Task: estimate the RPBE on r2SCAN geometries result for amorphous Cu50Ta50 with one Cu atom replaced by Ta (site-averaged) (remark: not checked against measurements; a learned potential made the glass; only 1 site gave a value; sites were chosen for an easy hop of the host's atom).
Answer: binding energy with an adjacent copper vacancy, positive when binding is favorable -0.16 eV